Calculated properties

According to DFT-PBEsol, intermetallic TiRu5Al4 (space group P4/mmm, tetragonal) has a formation energy of -0.67 eV/atom.
According to WC, CaZnO2 (calcium zinc oxide) (space group Pmmn, orthorhombic) has a formation energy of -2.29 eV/atom.
According to SCAN+rVV10, Sc6InN7 (scandium indium nitride) (space group I4/mmm, tetragonal) has a formation energy of -1.94 eV/atom.
According to DFT-PBEsol, intermetallic Li2NiIn (space group F-43m, cubic) has a formation energy of -0.21 eV/atom.